DFT results

PBEsol predicts that a nanosheet of GeBi2Te4 (parallel-stacked bilayer with Te directly above non-interfacial Te) (remark: doubtful) has a work function Φ of 4.33 eV.

SevenNet-0 (machine-learned potential) predicts that tetragonal Mn2Al2SiGe (P4mm) ((1,1) superlattice) has an arithmetic mean of the Voigt and Reuss shear moduli of 22.55 GPa, a VRH Young's modulus of 63.60 GPa, a maximum phonon frequency at Γ (simulation cell) of 305.2 1/cm, a Hill-averaged Poisson ratio of 0.410, a longitudinal acoustic velocity (polycrystalline average) of 5.402 km/s and a transverse sound velocity vt of the polycrystalline aggregate of 2.107 km/s.

PET-MAD-S 1.6+D3(BJ) (machine-learned potential) gives Al2AsPS4Se4 (P-4) (2 + 2 superlattice) an E_form of -0.55 eV per atom.

PBE gives RbKNb2O6 (Pma2) (2 + 2 superlattice) a mean bond length at the Rb site for 12-fold coordination of 3.228 Å.

SevenNet-0+D3(BJ) (machine-learned potential) gives a sheet of Cd2PCl (two layers, turned 180°, Cd over Cd) a binding energy per unit area between the two layers of 0.170 J m⁻².

PBE+D3(BJ) gives a nanosheet of Sb2Se3 (parallel-stacked bilayer with Se directly above non-interfacial Se) a binding energy per unit area between the two layers of 0.409 J m⁻².

PBE gives 4H-Au (P63/mmc) (remark: doubtful) a DOS within ~0.4 eV of EF of 0.286 states/eV per atom.

LDA gives wurtzite AlAs (P63mc) a hole effective mass (harmonic mean over directions) of 0.270 m0.